Calculated properties

- Ti2TaW2Mo4 (space group C2/m), (001) surface, 20.1 Å film: PBEsol average DOS within approximately ±0.2 eV of the Fermi level 0.811 states/eV per atom
- α′-Ag3In (space group Pm-3m): LDA (remark: doubtful) average DOS within approximately ±0.4 eV of the Fermi level 0.326 states/eV per atom
- Pd7In3 (space group C2/m): PBEsol average DOS within approximately ±0.2 eV of the Fermi level 0.294 states/eV per atom, G_H 54.67 GPa, VRH Young's modulus 147.6 GPa, VRH Poisson's ratio 0.350, polycrystalline P-wave velocity 4.565 km s⁻¹, polycrystalline transverse sound velocity 2.194 km s⁻¹
- In2Se (space group P63/mmc), point defect V_In⁰, 24-atom cell, In-rich: optB88-vdW formation enthalpy 0.10 eV
- Cu4ZnCoPb2Se8 (space group Amm2): PBEsol cell volume per atom 22.8 Å³/atom
- ScAgZrS4 (space group Imma): SCAN+rVV10 theoretical maximum gap around the Fermi energy 0.762 eV, theoretical energy gap between occupied and unoccupied states 0.762 eV
- In2AlN3 (space group P3m1), point defect V_Al⁰ (site 2 of 2), 36-atom cell: r2SCAN mean outward relaxation of the nearest neighbours around the defect 0.544 angstrom, largest displacement magnitude among host-lattice atoms 0.610 angstrom
- Ga2Al3As5 (space group Cm), point defect V_As⁰ (site 3 of 5), 30-atom cell: TM (remark: doubtful: the moment doesn't fit the electron count, so bands are partly filled on this k-mesh) total spin magnetic moment of the cell 0.852 μ_B, max. atomic spin moment m_s 0.122 μ_B
- CoPtF6 (space group R-3), Ni substituting for Co, 1 in 4: HSE06 (remark: doubtful: it includes the strain energy of another functional's geometry) energy of substitution 0.36 eV
- Pt4AgTe8 (space group I-4m2), point defect Cl_Te (4-fold site), 1 in 16: r2SCAN average DOS within approximately ±0.4 eV of the Fermi level 0.357 states/eV per atom
- RbMgSbBr6 (space group P312), (11-20) surface plane, 7.1 Å film: PBEsol+D3 VBM depth below vacuum 6.64 eV
- Sc2C (space group R-3m), (11-20) surface, 13.2 Å film: HISS average DOS within approximately ±0.2 eV of the Fermi level 0.376 states/eV per atom
- MoPd8 (space group I4/mmm), (110) surface, 5.8 Å film: r2SCAN average DOS within approximately ±0.2 eV of the Fermi level 0.757 states/eV per atom
- Ru6Al5P (space group Immm), (001) surface plane, 12.5 Å film: HSE12s average DOS within approximately ±0.2 eV of the Fermi level 0.437 states/eV per atom
- Pt3TeS4Se, sheet: MS0 (remark: doubtful) electron affinity 3.84 eV
- PdPt5B4 (space group C2): r2SCAN volumetric mass density 15.24 g/cc, avg. NN distance r_NN 2.152 angstrom, a-axis lattice constant 8.859 angstrom, unit-cell parameter b 5.878 angstrom, lattice constant c 5.340 angstrom, β angle of the conventional unit cell 118.1 deg